Simulation summary

With r2SCAN+rVV10//rev-vdW-DF2, we obtain for the reaction O3* → O2* + O* on Rh(211) precovered with 1.7 (Cp) per nm² (1.78 nm² cell) (remark: the same calculation in rev-vdW-DF2 missed its lab check on clean surfaces' barriers; it may split as it lands; the search may have missed a lower arrangement of the layer; no saddle was found on the path; the slab's lower magnetic state isn't used) a maximum of the proposed path's energy profile (separately adsorbed products set to zero) of 3.02 eV.